| Compound | Symmetry | Case | Method | Remark | Result |
|---|---|---|---|---|---|
| Ni3Sn4 | C2/m | (112) surface, no spin | r2SCAN meta-GGA | - | surface formation energy 1.07 J/m² |
| FeSn2 | I4/mcm | double counting: fixed, bands: r2scan, kelvin: 600 | r2SCAN+DMFT at 600 K with a fixed double counting, paramagnetic | - | gap in the paramagnetic DMFT spectral function 0.0 eV; maximum persistent local magnetic moment along one axis in the paramagnetic state (DMFT) 1.46 μB |
| MnV₂O₄F₂ | P4₂/mnm, no. 136 | - | r2SCAN+U | - | elastic shear modulus 79 GPa; elastic modulus (E) 206 GPa |
| Rh₂Si₂Se | P2₁/c, no. 14 | - | r2SCAN+rVV10 | - | total magnetic moment per atom 0.00 μB per atom |
| YPSe3 | P21 | - | r2SCAN+rVV10 | - | average volume per atom 26.1 Å³/atom |
| Co₂NiIn₇ | I4/mmm, no. 139 | - | r2SCAN meta-GGA | - | E_form -0.04 eV/atom |
| Ta2VO6 | P42/mnm | - | HSE06 hybrid DFT | - | largest site-resolved magnetic moment 2.18 μB; net magnetization 0.00 T; energy advantage of parallel spin alignment over the best alternative arrangement -7 meV per magnetic atom |
| Y3Ge | Pnma | - | r2SCAN meta-GGA | the magnetic order is undecided | largest site-resolved magnetic moment 0.16 μB; net magnetization 0.11 T; magnitude of the spin polarisation P at the Fermi energy 22 %; energy advantage of parallel spin alignment over the best alternative arrangement 0.5 meV per magnetic atom |